Calculated properties

* orthorhombic CoAuSi2 (space group Pmn2_1), -3.6% uniaxial deformation along [100]: GGA-PBEsol calculated band gap 0.00 eV
* CrMoN2 (space group P63/mmc), +3.6% biaxial strain in the (0001) plane, other dimensions held: optB88-vdW calculated band gap 0.00 eV